Calculated properties

compound, system, method, "distance from the Ru atom to its nearest neighbour, C (charge +2) [Å]", displacement of the Ru atom from the lattice site (charge +2) [Å], "distance from the Ru atom to its nearest neighbour, C (charge +1) [Å]", displacement of the Ru atom from the lattice site (charge +1) [Å], "distance from the Ru atom to its nearest neighbour, C (charge 0) [Å]", displacement of the Ru atom from the lattice site (charge 0) [Å]
β-silicon carbide, point defect Ru_Si, r2SCAN, 1.95, 0.01, 1.97, 0.00, 1.99, 0.01